Formula, Symmetry, Method, Remark, Mixing enthalpy with respect to Cmmm VRh and Cmmm VNi [meV atom⁻¹]
V2NiRh, Cmcm, SG4, doubtful: it includes the strain energy of another functional's geometry, 12.05